Computed values

Task: estimate the r2SCAN molecular dynamics result for the recoil ejection of Hf from the surface of fluorinated monoclinic-HfO2(001) slab with 7.6 bridging F atoms/nm² (kick 50° from the outward normal at a random open azimuth to the Hf atom, which has 4 Hf-O and 2 Hf-F bonds to the surface and lies 1.13 Å below the highest atom, 1.06 nm² cell at 0 K, one trajectory after a recoil of 36.23 eV, the departing fragment being the kicked atoms with any ligands that hung on them, less any that have broken away) (remark: may be off, as the trajectory didn't conserve energy well).
Answer: height of the departing fragment above its starting position at 117.59 fs 3.50 Å, height of the departing fragment above its starting position at 152.63 fs 4.00 Å and height of the departing fragment above its starting position at 193.41 fs 4.51 Å

Task: estimate the r2SCAN molecular dynamics result for the recoil ejection of GaBr from the surface of reconstructed OH-terminated amorphous InGaZnO4 after substitution of OH by Br at an areal density of 5.2 nm⁻² (kick along the outward normal to the group GaBr as a whole with ligands that it shared with its neighbours, which has 4 Ga-O and 1 Br-In bonds to the surface and whose Ga lies 2.33 Å below the highest atom, 1.16 nm² cell at 0 K, one trajectory after a recoil of 16.91 eV, the departing fragment being the kicked atoms with any ligands that hung on them, less any that have broken away) (remark: a learned potential made the glass).
Answer: height of the departing fragment above its starting position at 11.8 fs 0.54 Å, height of the departing fragment above its starting position at 23.8 fs 1.04 Å, height of the departing fragment above its starting position at 37.3 fs 1.55 Å, height of the departing fragment above its starting position at 50.8 fs 2.02 Å, height of the departing fragment above its starting position at 65.8 fs 2.54 Å and height of the departing fragment above its starting position at 80.8 fs 3.03 Å